First-principles data

HSE06 run on AgHg3Cl8 (P-1) finished: largest sphere-integrated Ag moment magnitude = 0.41 Bohr magnetons, largest sphere-integrated Cl moment magnitude = 0.12 Bohr magnetons
HSE06 run on MnCl2·4H2O (P2_1/c, no. 14) finished: largest sphere-integrated Mn moment magnitude = 4.28 Bohr magnetons
HSE06 run on Br14 K6 Mn3 (P3, no. 143) finished: largest sphere-integrated Mn moment magnitude = 4.41 Bohr magnetons
HSE06 run on Cl8 Cu1 Ga2 (P2_1/c, no. 14) finished: largest sphere-integrated Cu moment magnitude = 0.67 Bohr magnetons
HSE06 run on Fe1 Ge1 Ir1 O6 (P-31c, no. 163) finished: largest sphere-integrated Fe moment magnitude = 4.09 Bohr magnetons, largest sphere-integrated Ir moment magnitude = 0.82 Bohr magnetons
HSE06 run on Na2Cu2Si4O11·2H2O (P-1, no. 2) finished: largest sphere-integrated Cu moment magnitude = 0.77 Bohr magnetons
HSE06 run on F6 K1 Rb2 W1 (Fm-3m, no. 225) finished: largest sphere-integrated W moment magnitude = 1.48 Bohr magnetons
HSE06 run on Al5 Fe3 O12 (C2/m, no. 12) finished: largest sphere-integrated Fe moment magnitude = 3.81 Bohr magnetons, largest sphere-integrated O moment magnitude = 0.24 Bohr magnetons
HSE06 run on F6 In2 Mn1 (P-1, no. 2) finished: largest sphere-integrated Mn moment magnitude = 4.17 Bohr magnetons
HSE06 run on Br4 Rb2 V1 (I4/mmm, no. 139) finished: largest sphere-integrated V moment magnitude = 2.58 Bohr magnetons
HSE06 run on F12 Fr2 Mo3 Tl1 (R-3m, no. 166) finished: largest sphere-integrated Mo moment magnitude = 1.70 Bohr magnetons
HSE06 run on Ag1 B2 Hf1 O6 (C2/c, no. 15) finished: largest sphere-integrated Ag moment magnitude = 0.49 Bohr magnetons